Task: estimate the HLE17 result for a (101)-oriented film of Ca$_4$PtAu (~12 Å slab cut parallel to {111} of the cubic parent structure, with Y occupying the outermost Ca sites).
Answer: work function 2.8 eV